compound & symmetry & case & method & remark & result \\
\hline
monoclinic SbO$_2$F & Cc & S atom occupying a F lattice site (S$_{\mathrm{F}}$), assuming phase equilibrium with the bulk decomposition products & r2SCAN with HSE06 band edges & further charges may be stable & formation energy for E$_F$ in the middle of the band gap 5.61 eV \\
tetragonal ordered Hf$_{0.5}$Zr$_{0.5}$Au & P4mm & Hf_Zr + Zr_Hf antisite pair, charge: 0 & r2SCAN & - & formation energy of a close antisite pair 0.00 eV \\
ZnCr2O4 & Fd-3m & (110) surface, ending in half a plane of O over half a plane of Cr, half a plane of O and ZnCrO2 & r2SCAN+U & - & E − E$_{VBM}$ of occupied surface states 0.54 eV; surface LUMO depth below the bulk conduction band minimum 0.80 eV; direction-averaged surface stress (tensile positive) -0.7 N/m \\
orthorhombic AlTa$_3$Te$_6$ & Pnma & - & r2SCAN+rVV10 & - & computed E$_g$ (1L) 0.00 eV \\
Mg2HgZnSe4 & I-42m & - & r2SCAN+rVV10 & - & heat of formation -0.98 eV atom⁻¹ \\
tetragonal ordered Mg$_{0.2}$Cd$_{0.8}$S & I$\bar{4}$ & H at an interstitial site (H$_{\mathrm{i}}$), optimal growth conditions for forming the defect & r2SCAN+rVV10 with HSE06 band edges & - & E$_{form}$ at the VBM (q = +1) 0.04 eV; E$_{form}$ at the VBM (q = -1) 4.18 eV \\
orthorhombic germanium(IV) selenide & Fdd2 & Se monovacancy (V$_{\mathrm{Se}}$) & DD-RSH-CAM & From another starting structure this defect rearranged the whole cell, so a lower form exists, its energies are upper limits, and its levels may be wrong & E(+/2+) - E$_{VBM}$ 0.96 eV; E$_{CBM}$ - E(+/2+) 2.06 eV; E(0/+) - E$_{VBM}$ 0.97 eV; E$_{CBM}$ - E(0/+) 2.04 eV; E(-/0) - E$_{VBM}$ 2.17 eV; E$_{CBM}$ - E(-/0) 0.85 eV \\
cubic Ba$_2$InRuO$_6$ & Fm$\bar{3}$m & (100)-oriented surface, InRuO$_4$-terminated, with O beneath, from the bulk band edges & HSE06 & - & E$_{vac}$ − E$_{CBM}$ 3.85 eV \\
BaY2O4 & Fd-3m & (111) surface, ending in half a plane of Y over Ba, from the bulk band edges & HSE06 & - & ionization potential 2.66 eV \\
orthorhombic tungstia & Pbcn & Nb atom occupying a W lattice site (Nb$_{\mathrm{W}}$) & r2SCAN with HSE06 band edges & - & number of unpaired spins in charge state +2 1; number of unpaired spins in charge state +1 0.00; number of unpaired spins in charge state -1 0.00 \\
cubic carbon & Fd$\bar{3}$m & pair made of a substitutional As dopant and a substitutional O dopant (As$_{\mathrm{C}}$–O$_{\mathrm{C}}$) & r2SCAN & - & E(+/2+) - E$_{VBM}$ 0.05 eV \\
orthorhombic tungsten aluminium boride & Cmcm & (110)-oriented surface, B-terminated, with B beneath and, on the other side, Al-terminated, with W beneath & r2SCAN & - & mean specific surface energy 2.89 J m-2; average tensile surface stress (τ$_{11}$ + τ$_{22}$)/2 2.6 N/m \\
tetragonal Sr$_3$Cu$_2$Fe$_2$O$_5$S$_2$ & I4/mmm & (101)-oriented surface, S-terminated, with Cu beneath, from the bulk band edges & HSE06 & - & E$_{vac}$ − E$_{CBM}$ 1.76 eV \\
beta-Ga2O3 & C2/m & N on O's site next to interstitial Li & HSE06 & - & complex binding energy for (N$_{\mathrm{O}}$–Li$_{\mathrm{i}}$)$^{2+}$ from N$_{\mathrm{O}}^{+}$ + Li$_{\mathrm{i}}^{+}$ (> 0 is attractive) -0.18 eV; complex binding energy for (N$_{\mathrm{O}}$–Li$_{\mathrm{i}}$)$^{+}$ from N$_{\mathrm{O}}^{0}$ + Li$_{\mathrm{i}}^{+}$ (> 0 is attractive) 0.02 eV; complex binding energy for (N$_{\mathrm{O}}$–Li$_{\mathrm{i}}$)$^{0}$ from N$_{\mathrm{O}}^{-}$ + Li$_{\mathrm{i}}^{+}$ (> 0 is attractive) 0.56 eV \\
(Zn$_{0.9}$Mg$_{0.1}$)$_2$PN$_3$ & Cmc2$_1$ & disordered solid solution & HSE06 & - & computed band gap E$_g$ 4.27 eV \\
orthorhombic FeAl$_2$ & Fddd & (111)-oriented surface, Al-terminated, with Al and Fe beneath & r2SCAN & - & outward displacement of the outermost Al atoms relative to the slab centre -0.07 Å \\
monoclinic ordered Hf$_{0.5}$Zr$_{0.5}$O$_2$ & Pc & pair made of an Al atom occupying a Zr lattice site and a Sr atom occupying a Hf lattice site (Al$_{\mathrm{Zr}}$–Sr$_{\mathrm{Hf}}$), alloy with ordered site occupancy & r2SCAN & the host may rearrange around Al_Zr–Sr_Hf(-1) & complex binding energy for (Al$_{\mathrm{Zr}}$–Sr$_{\mathrm{Hf}}$)$^{-}$ from Al$_{\mathrm{Zr}}^{-}$ + Sr$_{\mathrm{Hf}}^{0}$ (> 0 is attractive) 1.19 eV \\
PtAg3 & Pm-3m & (110) surface, ending in half a plane of PtAg over 2 Ag & r2SCAN & - & specific surface energy 1.26 J m-2 \\
orthorhombic Nb$_3$B$_4$ & Immm & dilute O atom occupying a B lattice site (O$_{\mathrm{B}}$) & r2SCAN & with a chemical potential of -0.75 eV for the replaced atom & heat of solution with respect to the pure elemental solute -1.21 eV \\
orthorhombic Sr$_2$HfS$_4$ & Pbam & (111)-oriented surface, terminated by 2 S, with Sr beneath, from the bulk band edges & HSE06 & - & E$_{vac}$ − E$_{CBM}$ 2.39 eV \\
Pd0.746Cu0.254 & Fm-3m & random alloy & r2SCAN & - & heat of formation -0.05 eV atom⁻¹ \\
monoclinic ordered Ga$_{0.75}$Al$_{0.25}$N & Cm & Ga self-interstitial (Ga$_{\mathrm{i}}$) & r2SCAN with HSE06 band edges & further charges may be stable & number of unpaired spins in charge state +3 0.00; number of unpaired spins in charge state +2 1; number of unpaired spins in charge state +1 0.00 \\
monoclinic Mg$_2$HgTe$_3$ & Cc & La atom occupying a Hg lattice site (La$_{\mathrm{Hg}}$), optimal growth conditions for forming the defect & r2SCAN+rVV10 with HSE06 band edges & - & E$_{form}$ at the VBM (q = +1) 0.64 eV; E$_{form}$ at the VBM (q = 0) 2.62 eV; E$_{form}$ at the VBM (q = -1) 3.93 eV \\
hexagonal YZn$_3$N$_3$ & P6$_3$/mmc & Mg atom occupying an Y lattice site (Mg$_{\mathrm{Y}}$) & r2SCAN with HSE06 band edges & - & E(-/0) - E$_{VBM}$ 0.03 eV; E$_{CBM}$ - E(-/0) 1.82 eV \\